Simulation summary

| crystal | space group | system | theory | remark | result |
|---|---|---|---|---|---|
| hafnium dioxide | Pca2₁, orthorhombic | Al replacing Hf complexed with N replacing O (AlHf–NO), charge +1, spin 1/2, on the O site with 3 Hf at a mean 2.10 Å, about C1 symmetry, nucleus: O with 1 Al at 1.93 Å and 2 Hf at 2.05 to 2.12 Å, 2.67 Å from the atom with the most spin | PBEsol on HSE06 geometries | the electron may be partly the host's own | isotropic ¹⁷O hyperfine coupling a -4.60 MHz; axial ¹⁷O hyperfine coupling b (A∥ = a + 2b) -3.80 MHz; quadrupole coupling eQVzz/h of ¹⁷O 1.68 MHz; net spin on the atom (in its Voronoi cell) 0.023 electrons |
| alpha-quartz silicon(IV) oxide | P3₂21, trigonal | S replacing O complexed with S replacing O (SO–SO), charge +1, spin 1/2, about C2 symmetry, nucleus: O with 2 Si at 1.60 to 1.62 Å, 3.08 Å from the atom with the most spin, mean of 2 alike | r²SCAN on HSE06 geometries | in a test radical the isotropic part was over 25% off the all-electron value | isotropic ¹⁷O hyperfine coupling a 0.72 MHz; axial ¹⁷O hyperfine coupling b (A∥ = a + 2b) -0.46 MHz |
| hafnium zirconate | Pc, monoclinic | Y replacing Hf complexed with a vacant O site (YHf–VO), polar orthorhombic phase, Hf and Zr in alternate (001) planes, charge 0, spin 1/2, on the O site with 2 Hf and 1 Zr at a mean 2.11 Å, about C1 symmetry, nucleus: O with 2 Zr at 2.08 to 2.19 Å, 1 Hf at 2.10 Å and 1 Y at 3.02 Å, 4.75 Å from the atom with the most spin | PBEsol on HSE06 geometries | - | isotropic ¹⁷O hyperfine coupling a -8.35 MHz; axial ¹⁷O hyperfine coupling b (A∥ = a + 2b) -2.68 MHz; quadrupole coupling eQVzz/h of ¹⁷O -1.22 MHz; net spin on the atom (in its Voronoi cell) 0.039 electrons |
| hafnium(IV) silicate | I4₁/amd, tetragonal | Sn replacing Hf (SnHf), charge -1, spin 1/2, about D2d symmetry, nucleus: O with 1 Si at 1.62 Å and 2 Hf at 2.08 to 2.32 Å, 4.59 Å from the atom with the most spin, mean of 4 alike | hybrid DFT (HSE06) | this charge is never the stable one | isotropic ¹⁷O hyperfine coupling a -9.42 MHz; axial ¹⁷O hyperfine coupling b (A∥ = a + 2b) -1.30 MHz; quadrupole coupling eQVzz/h of ¹⁷O -2.86 MHz; field-gradient asymmetry η 0.75; net spin on the atom (in its Voronoi cell) 0.008 electrons; net s spin on the atom (in its PAW sphere) 0.001 electrons |
| sapphire (aluminium oxide) | - | Ge replacing Al complexed with Ge replacing Al (GeAl–GeAl), charge +1, spin 1/2, about C3 symmetry, nucleus: O with 4 Al at 1.85 to 1.97 Å, 4.19 Å from the atom with the most spin, mean of 3 alike | r²SCAN on HSE06 geometries | this charge is never the stable one; in a test radical the isotropic part was over 25% off the all-electron value | isotropic ¹⁷O hyperfine coupling a -4.43 MHz; axial ¹⁷O hyperfine coupling b (A∥ = a + 2b) -0.62 MHz |
| zincite (zinc monoxide) | - | Ru replacing Zn (RuZn), charge 0, spin 2, about Cs symmetry, nucleus: O with 4 Zn at 1.97 to 1.98 Å, 3.59 Å from the atom with the most spin | PBEsol on HSE06 geometries | - | isotropic ¹⁷O hyperfine coupling a -0.07 MHz; axial ¹⁷O hyperfine coupling b (A∥ = a + 2b) -0.37 MHz; quadrupole coupling eQVzz/h of ¹⁷O -0.29 MHz; net spin on the atom (in its Voronoi cell) 0.004 electrons |
| MgO | Fm-3m | Sc on Mg's site next to Sc on Mg's site, charge 0, spin 1, about D2h symmetry, nucleus: O with 6 Mg at 2.08 to 2.11 Å, 4.67 Å from the atom with the most spin, mean of 4 alike | r²SCAN on HSE06 geometries | in a test radical the isotropic part was over 25% off the all-electron value | isotropic ¹⁷O hyperfine coupling a -0.53 MHz; axial ¹⁷O hyperfine coupling b (A∥ = a + 2b) -0.12 MHz |
| monoclinic zirconium oxide | - | N replacing O complexed with N replacing O (NO–NO), charge +1, spin 1/2, on the O site with 3 Zr at a mean 2.09 Å and the O site with 3 Zr at a mean 2.09 Å, about C1 symmetry, nucleus: O with 3 Zr at 2.06 to 2.12 Å, 2.74 Å from the atom with the most spin | PBEsol on HSE06 geometries | - | isotropic ¹⁷O hyperfine coupling a -5.47 MHz; axial ¹⁷O hyperfine coupling b (A∥ = a + 2b) -3.44 MHz; quadrupole coupling eQVzz/h of ¹⁷O -0.67 MHz; net spin on the atom (in its Voronoi cell) 0.022 electrons |
| rutile titanium(IV) oxide | - | Ir replacing Ti (IrTi), charge 0, spin 1/2, about C2h symmetry, nucleus: O with 3 Ti at 1.94 to 1.98 Å, 4.57 Å from the atom with the most spin, mean of 4 alike | PBEsol on HSE06 geometries | - | isotropic ¹⁷O hyperfine coupling a -0.18 MHz; axial ¹⁷O hyperfine coupling b (A∥ = a + 2b) -0.81 MHz; quadrupole coupling eQVzz/h of ¹⁷O 0.96 MHz; net spin on the atom (in its Voronoi cell) 0.005 electrons |
| argutite (germanium oxide) | - | Co replacing Ge (CoGe), charge 0, spin 1/2, about D2h symmetry, nucleus: O with 3 Ge at 1.86 to 1.91 Å, 3.46 Å from the atom with the most spin, mean of 4 alike | PBEsol on HSE06 geometries | - | isotropic ¹⁷O hyperfine coupling a 0.85 MHz; axial ¹⁷O hyperfine coupling b (A∥ = a + 2b) 0.45 MHz; quadrupole coupling eQVzz/h of ¹⁷O 7.63 MHz; net spin on the atom (in its Voronoi cell) 0.003 electrons |
| A-type lanthanum(III) oxide | - | Zr replacing La complexed with a vacant O site (ZrLa–VO), charge -2, spin 3/2, on the O site with 4 La at a mean 2.39 Å, about C3v symmetry, nucleus: O with 4 La at 2.35 to 2.43 Å, 2.39 Å from the atom with the most spin, mean of 6 alike | hybrid DFT (HSE06) | - | isotropic ¹⁷O hyperfine coupling a -0.49 MHz; axial ¹⁷O hyperfine coupling b (A∥ = a + 2b) -0.64 MHz; quadrupole coupling eQVzz/h of ¹⁷O 0.59 MHz; field-gradient asymmetry η 0.33; net spin on the atom (in its Voronoi cell) 0.047 electrons; net p spin on the atom (in its PAW sphere) 0.009 electrons |
| β-gallia | C2/m, monoclinic | Mg replacing Ga complexed with Sn replacing Ga (MgGa–SnGa), charge +1, spin 1/2, on the Ga site with 6 O at a mean 2.00 Å and the Ga site with 6 O at a mean 2.00 Å, about C1 symmetry, nucleus: O with 3 Ga at 1.84 to 1.96 Å, 3.03 Å from the atom with the most spin | r²SCAN on HSE06 geometries | in a test radical the isotropic part was over 25% off the all-electron value | isotropic ¹⁷O hyperfine coupling a -7.09 MHz; axial ¹⁷O hyperfine coupling b (A∥ = a + 2b) -7.24 MHz |
| 2H-aluminium nitride | - | Ca replacing Al complexed with O replacing N (CaAl–ON), charge +1, spin 1/2, about C1 symmetry, nucleus: O with 3 Al at 1.87 to 1.89 Å and 1 Ca at 2.20 Å, part of the defect, 3.75 Å from the atom with the most spin | r²SCAN on HSE06 geometries | in a test radical the isotropic part was over 25% off the all-electron value | isotropic ¹⁷O hyperfine coupling a 0.26 MHz; axial ¹⁷O hyperfine coupling b (A∥ = a + 2b) -0.14 MHz |
| rutile tin(IV) oxide | P4₂/mnm, tetragonal | In replacing Sn complexed with N replacing O (InSn–NO), charge +3, spin 1/2, about C1 symmetry, nucleus: O with 1 N at 1.36 Å and 2 Sn at 2.24 Å, 1.36 Å from the atom with the most spin | hybrid DFT (HSE06) | - | isotropic ¹⁷O hyperfine coupling a -8.31 MHz; axial ¹⁷O hyperfine coupling b (A∥ = a + 2b) -16.3 MHz; quadrupole coupling eQVzz/h of ¹⁷O -12.4 MHz; field-gradient asymmetry η 0.80; net spin on the atom (in its Voronoi cell) 0.088 electrons; net s spin on the atom (in its PAW sphere) 0.001 electrons |
| C-type yttrium(III) oxide | - | N replacing O complexed with a vacant Y site (NO–VY), charge -1, spin 1/2, on the Y site with 6 O at a mean 2.28 Å, about C1 symmetry, nucleus: O with 1 N at 1.38 Å and 2 Y at 2.37 to 2.44 Å, 1.38 Å from the atom with the most spin | r²SCAN on HSE06 geometries | this charge is never the stable one; in a test radical the isotropic part was over 25% off the all-electron value | isotropic ¹⁷O hyperfine coupling a -38.4 MHz; axial ¹⁷O hyperfine coupling b (A∥ = a + 2b) -36.6 MHz |
| zircon (ZrSiO₄) | - | vacant O site complexed with a vacant O site (VO–VO), charge -3, spin 1/2, about C1 symmetry, nucleus: O with 1 Si at 1.70 Å and 2 Zr at 2.10 to 2.20 Å, 3.8 Å from the atom with the most spin | DD-PBE0 on HSE06 geometries | - | isotropic ¹⁷O hyperfine coupling a -13.8 MHz; axial ¹⁷O hyperfine coupling b (A∥ = a + 2b) -1.76 MHz; net spin on the atom (in its Voronoi cell) 0.012 electrons |
| indium gallium zinc oxide | P2/m, monoclinic | Al replacing Zn complexed with Li replacing Zn (AlZn–LiZn), Ga and Zn ordered in rows, charge +1, spin 1/2, about C1 symmetry, nucleus: O with 1 Ga at 1.92 Å, 1 Li at 2.01 Å and 1 Zn at 2.04 Å, with the most spin | r²SCAN on HSE06 geometries | in a test radical the isotropic part was over 25% off the all-electron value | isotropic ¹⁷O hyperfine coupling a -90.8 MHz; axial ¹⁷O hyperfine coupling b (A∥ = a + 2b) -111 MHz |